First-principles data

formula, space group, method, remark, ΔHf [eV/atom]
monoclinic InGa5As2PSb3, "Cm, No. 8", WC, -, -0.18
trigonal LaAl2Ge2, "P-3m1, No. 164", PBEsol, doubtful: it includes the strain energy of another functional's geometry, -0.49